r2SCAN run on orthorhombic BaNiN (Pnma) finished: mass density = 5.72 g/cc, energy relative to competing phases = 18 meV per atom, E_coh = 4.39 eV atom⁻¹, DOS at EF = 0.10 per eV per atom
r2SCAN+rVV10 run on cubic LiTl₂CoCl₆ (Fm3̄m) finished: mass density = 5.17 g/cc, energy relative to competing phases = 42 meV per atom, E_coh = 3.20 eV atom⁻¹
r2SCAN run on ZrIrCuSn (F-43m) finished: mass density = 11.43 g/cc, E_coh = 5.52 eV atom⁻¹
r2SCAN run on ThRu2SiP (P4/mmm) finished: mass density = 9.69 g/cc, energy relative to competing phases = 10 meV per atom, E_coh = 6.38 eV atom⁻¹, DOS at EF = 0.44 per eV per atom
PBE run on hexagonal IrAs (P6₃/mmc) finished: mass density = 13.11 g/cc, E_coh = 5.25 eV atom⁻¹, DOS at EF = 0.57 per eV per atom
r2SCAN run on trigonal AcInGe (P3m1) finished: mass density = 7.76 g/cc, E_coh = 3.97 eV atom⁻¹, DOS at EF = 0.154 per eV per atom
r2SCAN+rVV10 run on SrMo2N3 (P-6m2) finished: mass density = 7.74 g/cc, energy relative to competing phases = 233 meV per atom, E_coh = 5.36 eV atom⁻¹, DOS at EF = 0.35 per eV per atom
r2SCAN run on rhombohedral Ba₃La₄O₉ (R3̄m) finished: mass density = 6.28 g/cc, energy relative to competing phases = 46 meV per atom, E_coh = 6.26 eV atom⁻¹
r2SCAN run on TiPdGe (F-43m) finished: mass density = 7.28 g/cc, E_coh = 4.89 eV atom⁻¹
r2SCAN run on monoclinic Ba₂BiInO₆ (C2/m) finished: mass density = 7.61 g/cc, energy relative to competing phases = -34 meV per atom, E_coh = 4.72 eV atom⁻¹
r2SCAN+rVV10 run on rhombohedral LiTlO₂ (R3̄m) finished: mass density = 8.62 g/cc, energy relative to competing phases = 32 meV per atom, E_coh = 3.70 eV atom⁻¹
PBE run on hexagonal ThAu₂ (P6/mmm) finished: mass density = 15.08 g/cc, energy relative to competing phases = -53 meV per atom, E_coh = 4.86 eV atom⁻¹, DOS at EF = 0.56 per eV per atom